B4 zinc(II) oxide, iridium-for-zinc substitution ($\mathrm{Ir_{Zn}}$), in its lowest form at each charge by HSE06 (remark: not checked against measurements) → (+2/+1) charge transition level above the VBM at -1.5% hydrostatic volume change 1.473 eV, (+2/+1) charge transition level above the VBM at +1.5% hydrostatic volume change 1.531 eV, Fermi level above E$_V$ at which the stable charge state changes between +2 and +1, with -2% biaxial strain in the (001) plane 1.485 eV, Fermi level above E$_V$ at which the stable charge state changes between +2 and +1, with +2% biaxial strain in the (001) plane 1.546 eV, CTL (+2/+1) from the valence band edge at -1% strain, [100] uniaxial loading, most favourable orientation 1.508 eV, CTL (+2/+1) from the valence band edge at +1% strain, [100] uniaxial loading, most favourable orientation 1.489 eV
saturated AlN(10$\bar{1}$0) with one Al–OH bond per topmost Al and one N–H bond per topmost N, band of the N-H stretch of hydrogen-bonded NH bonded to three Al (one mode per cell) at the reacting site after the step O-H* + HfCl4 → O-HfCl3* + HCl, 0.9 nm² cell by r²SCAN+rVV10 (remark: the product may have lower forms; rough for a hydrogen-bonded group) → anharmonicity-corrected wavenumber (Morse model) 3107 cm^-1
a single Sb adatom at an A step (with a square microfacet) of Rh(111) by r²SCAN+rVV10 (remark: the slab's magnetism may be an artefact) → step-foot site energy referenced to the terrace -1.002 eV
diamond cubic silicon (space group Fd$\bar{3}$m, #227), substitutional gold complexed with an interstitial vanadium atom, charge +1, spin 1/2, about C2v symmetry, nucleus: Si with 4 Si at 2.36 to 2.37 Å, 4.73 Å from the atom with the most spin, mean of 2 alike by HSE06 (remark: the ground state is unsure; may be spin-contaminated; the isotropic part lacks core polarization) → ²⁹Si isotropic hyperfine coupling constant 21.5 MHz, b(²⁹Si) (A∥ = a + 2b) 4.26 MHz
bare monoclinic ZrO2(-111), ordered monolayer of the thiol C11H25NS (R-SH → RS* + H*, R = 11-aminoundecyl, H* on a surface anion), 2.25 molecules per nm², 1 per cell by rev-vdW-DF2 (remark: this kind of calculation missed its lab check; such tilts were far too large) → off-normal tilt of the molecular chains 67 degrees
alpha-quartz silicon dioxide, carbon-fluorine pair ($\mathrm{C_{O}}$–$\mathrm{F_{O}}$), net spin 1 μB at charge +2 and 0 μB at charge +1, in a metastable form at charge +1 by HSE06 (remark: one charge is never the lowest (negative U); the pair isn't bound at some charges; such values missed their lab check) → Franck–Condon relaxation energy in charge state +2 after a vertical transition from charge state +1 2.33 eV, Franck–Condon relaxation energy in charge state +1 after a vertical transition from charge state +2 2.29 eV
CF adsorbed on bare cubic TaN(100), distorted, coverage 0.65 per nm², intact by r²SCAN+rVV10 (remark: this method missed its lab check; distant slab atoms move, so it may depend on the cell's size; the thin slab distorts; the surface is metastable, as it has a lower form; at best metastable, as a reacted form is lower in r2SCAN+rVV10) → binding energy to the surface (negative if bound) -4.03 eV
hydroxylated m-HfO$_2$($\bar{1}$11) (2.3 terminal OH and 2.3 μ-OH per nm²), band of the Si-H stretch of SiH bonded to Hf and two O (one mode per cell) at the reacting site after the step O-H* + SiH3(NSi2H6) → O-SiH3* + disilazane, 1.3 nm² cell by rev-vdW-DF2 (remark: not checked against measurements; the product may have lower forms) → out-of-plane IR intensity per cell 51 km/mol
β-phase ZrF$_4$($\bar{1}$11), reaction Zr* + F* + SiH4(g) → ZrH* + SiH3F(g) at a top Zr atom (originally bonded to 6 F), 1.80 nm² cell by rev-vdW-DF2//r²SCAN+rVV10 (remark: not checked against measurements) → reaction energy of the ligand uptake step 1.13 eV
amorphous In-Ga-Zn oxide (In:Ga:Zn = 2:1:1), O atom (bonded to 1 In and 2 Ga at 1.88 to 2.21 Å), defect-free, quenched sample 8 by LAK on r²SCAN geometries (remark: such values missed their lab check; a learned potential made the glass) → ¹⁷O quadrupolar coupling constant C_Q 5.02 MHz
TaN(111) (B1, N-terminated)/Ir(111) (A1) heterojunction, listed from the bottom up, matched at 3:4 surface cells, strained by up to 0.5%, each crystal's close-packed rows turned from the last one's by 30° by r²SCAN (remark: an idealized interface; a layer is distorted or partly rebuilt) → interlayer spacing (between the lower TaN and the upper Ir) 2.73 Å, minimum interatomic distance d$_{min}$(N–Ir) from the lower TaN slab to the upper Ir slab 3.36 Å, minimum interatomic distance d$_{min}$(Ta–Ir) from the lower TaN slab to the upper Ir slab 2.48 Å
rhodium silicide (space group Pnma, #62), interstitial phosphorus ($\mathrm{P_{i}}$) diffusion, at rest P takes a site of Si and pushes that atom out, at the highest saddle for diffusion along [010], P next to 6 Rh and 4 Si, host Si displaced off the lattice sites by r²SCAN → minimum P-Rh distance 2.29 Å, minimum P-Si distance 2.33 Å, P–vacancy distance (vacancy on the nearest ideal Si site) 1.18 Å, P jump distance 1.38 Å
a-Ga-Zn-O (cation ratio Ga:Zn = 2:1), O atom (neighbours Ga at 1.87 Å (which has 5 O), Ga at 1.92 Å (3 O), Zn at 1.93 Å (4 O); 3.07 Å from the defect) at an O vacancy (charge 0; the missing O was bonded to 3 Ga; nearest metals Ga at 1.6 Å, Ga at 1.7 Å, Ga at 2.4 Å, Ga at 2.8 Å and Zn at 3.1 Å), 1 eV broadening, energy scale calibrated to ZnO's measured peak by LAK with a full core hole on r²SCAN geometries (remark: such values missed their lab check; a learned potential made the glass; includes a lasting rearrangement of the glass) → leading-edge position of the O K-edge XAS at σ$_{abs}$ = 0.25 Mb 531.89 eV, O K-edge XAS intensity-weighted average energy (IWAE, 528–548 eV) 538.75 eV, photon energy of the 1st of 3 absorption maxima at the oxygen K edge 534.2 eV, hν at the 2nd of 3 O K-edge absorption maxima 537.5 eV, energy of the 3rd of 3 peaks in the O K-edge XAS spectrum 540.7 eV
ordered Hf$_{0.5}$Zr$_{0.5}$O$_2$ (space group Pc, #7), manganese-for-hafnium substitution ($\mathrm{Mn_{Hf}}$), polar orthorhombic phase, Hf and Zr in alternate (001) planes, charge -2, spin 5/2, about C1 symmetry, nucleus: Zr with 7 O at 2.06 to 2.26 Å, 3.43 Å from the atom with the most spin by DD-PBE0 on HSE06 geometries (remark: hardly checked against measurements for such a metal; the isotropic part lacks core polarization) → ⁹¹Zr anisotropic hyperfine coupling constant b (A∥ = a + 2b) -0.17 MHz
CH$_2$NH* on Al/Ru-terminated RuAl(110) by RPBE//rev-vdW-DF2 (remark: the same calculation in rev-vdW-DF2 missed its lab check on binding energies) → harmonic ΔG$_{ads}$ at 200 °C, 10 Pa 0.26 eV, harmonic ΔG$_{ads}$ at 300 °C, 10 Pa 0.53 eV, harmonic ΔG$_{ads}$ at 400 °C, 10 Pa 0.80 eV
CO2 adsorbed on bare GaAs(110), coverage 0.74 per nm², intact by r²SCAN+rVV10 → surface distortion energy 0.01 eV, adsorbate strain energy (distortion/interaction analysis) 0.00 eV, adsorbate-slab interaction energy, excluding deformation energies -0.33 eV, change in nonlocal dispersion energy on adsorption -0.15 eV, change in zero-point energy upon adsorption 0.01 eV, highest harmonic wavenumber of the adsorbate 2388 cm^-1